First-principles data

## PtPdS2 (P-3m1, no. 164)
SevenNet-0 (machine-learned potential) results
formation energy: -0.18 eV per atom

## PdNi (Pm-3m)
PET-OMat-S (machine-learned potential) results
formation energy: 0.06 eV per atom

## TiTaVC3 (P3m1, no. 156)
SevenNet-l3i5 (machine-learned potential) results
formation energy: -0.69 eV per atom

## Bi6SSe4Te4, two-dimensional crystal
LAK results
remark: doubtful: it includes the strain energy of another functional's geometry
formation energy: -0.25 eV per atom

## TiSiO4 (titanium orthosilicate) (F-43m, no. 216), F-43m symmetry prior to optimization
GGA-PBEsol results
formation energy: -2.96 eV per atom

## ordered TiS1.5Se0.5, two-dimensional crystal
r²SCAN+rVV10 results
remark: doubtful: it includes the strain energy of another functional's geometry
formation energy: -1.45 eV per atom

## willemite-II Si3N4 (I-43d)
GGA-PBE results
remark: doubtful: it includes the strain energy of another functional's geometry
formation energy: -1.01 eV per atom
measured: Si3N4 (β, P63): formation enthalpy = -827.8 kJ/mol, or -1.226 eV/atom

## MnBaSb2 (I4/mmm, no. 139)
PET-OMat-S (machine-learned potential) results
remark: not the ground state
formation energy: -0.46 eV per atom

## NbTiGe2 (R-3m, no. 166)
r²SCAN results
remark: doubtful: it includes the strain energy of another functional's geometry
formation energy: -0.37 eV per atom

## Ba3HfNb2O9 (P4/mmm)
GGA-PBE results
remark: doubtful: it includes the strain energy of another functional's geometry
formation energy: -3.02 eV per atom

## SnGeSiCO8 (Imm2, no. 44)
RPBE results
remark: doubtful: it includes the strain energy of another functional's geometry
formation energy: -1.36 eV per atom

## TiMoC (P3m1)
GGA-PBE results
remark: doubtful: it includes the strain energy of another functional's geometry
formation energy: -0.49 eV per atom